compound & case & theory & remark & nuclear quadrupole coupling constant C_Q of ¹⁷O [MHz] & EFG asymmetry parameter η \\
\hline
low-density amorphous InGaZnO4 (5.53 g/cm³) & O atom (bonded to 2 In, 1 Ga and 1 Zn; 3.83 Å from the defect) at interstitial H (charge -1; as H on metal; nearest metals Zn at 1.6 Å, Zn at 1.7 Å, Zn at 2.9 Å, Zn at 3.1 Å and In at 3.3 Å) & r2SCAN & such values missed their lab check; a learned potential made the glass; usually not the lowest form at this charge & 3.46 & 0.43 \\